Computed values

| formula | symmetry | functional | Ba 5p orbital occupancy per atom | Ba 5p-band center vs. VBM (occupied states) [eV] | Zn 3d orbital occupancy per atom | Zn 3d-band center vs. VBM (occupied states) [eV] | Sn 5s orbital occupancy per atom | Sn 5s-band center vs. VBM (occupied states) [eV] |
|---|---|---|---|---|---|---|---|---|
| BaZn2Sn2O7 | I4/mmm | DFT-r2SCAN | 5.9 | -10.79 | 10 | -4.57 | 0.6 | -6.84 |